Simulation summary

tetragonal MgZnSe₂ (magnesium zinc selenide) (space group P4̄m2), molybdenum-on-zinc substitution (Mo_{Zn}), ordered alloy | HSE06 | highest stable charge 2 e | lowest stable charge -1 e
monoclinic HfO₂ (space group P2₁/c), sulfur-on-oxygen substitution complexed with a sulfur-on-oxygen substitution (S_{O}–S_{O}), charge -1, spin 1/2, on the O site with 3 Hf at a mean 2.08 Å and the O site with 3 Hf at a mean 2.08 Å, about C1 symmetry, nucleus: O with 4 Hf at 2.11 to 2.26 Å, 2.11 Å from the atom with the most spin | HSE06 | principal ¹⁷O hyperfine value (smallest in size) 1.44 MHz | principal ¹⁷O hyperfine value (middle in size) 2.08 MHz | principal ¹⁷O hyperfine value (largest in size) -18.3 MHz | core-polarization part of the isotropic ¹⁷O hyperfine coupling 4.12 MHz